When a S-for-O substitution (site 1 of 3) in SiO2 [#40] (1 of 32 replaced) is calculated with optB88-vdW (remark: doubtful: it includes the strain energy of another functional's geometry), the ΔE_sub is 3.37 eV.
We ran r2SCAN on W5Ta6Ti [#71] and found that its volume is 16.9 Å3/atom.
When a Hf-for-Al substitution (site 2 of 2) in Al2CaO4 [#11] (1 of 8 replaced) is calculated with r2SCAN, the total spin moment ms of the cell is 1 μ_B and the largest local magnetic moment (spin contribution) is 0.118 μ_B.
When a neutral vacant Pd site (site 1 of 4) in BiPd9V2 [#123] (supercell of 24 atoms) is calculated with r2SCAN, the average outward displacement of the defect's nearest neighbors is -0.018 angstrom and the maximum host-atom displacement Δr_max is 0.039 angstrom.
When a neutral Br vacancy (site 2 of 3) in Li3LuBr6 [C2] (30-atom cell, from the pure elements) is calculated with mBEEF (remark: doubtful: it includes the strain energy of another functional's geometry), the defect formation enthalpy ΔHf is 4.25 eV.
When the (010) facet of Cu7Ni3 [#12] (7.1 Å thin film) is calculated with LDA, the N(E) within ~0.2 eV of EF is 0.775 states/eV per atom.
When the (101) facet of CuRu4Ti5 [#83] (11.1 Å thin film) is calculated with HSE06, the N(E) within ~0.2 eV of EF is 0.511 states/eV per atom.
We ran HISS+SOC on the (100) facet of Al5P2AsSb2 [#44] (6.1 Å thin film) and found that its computed minimum direct band gap is 1.047 eV.
We ran HSE06 on ZnBaO2 [#152] and found that its shear modulus (VRH average) is 37.17 GPa, its VRH Young's modulus is 98.23 GPa, its C11 is 140.6 GPa, its C12 is 73.27 GPa, its C13 is 66.32 GPa and its C33 is 132.6 GPa.
When the (100) facet of Sc5SeS5 [#12] (10.9 Å thin film) is calculated with PBEsol, the N(E) within ~0.2 eV of EF is 0.496 states/eV per atom.
We ran PBEsol on a neutral Cu-on-As antisite in SrCuAs [I41md] (54-atom cell) and found that its N(E) within ~0.4 eV of EF is 0.289 states/eV per atom.
When a Ru-for-Ta substitution (6-fold site) in AlTa4C3 MAX phase (12.5% Ru doping) is calculated with r2SCAN, the N(E) within ~0.4 eV of EF is 0.344 states/eV per atom.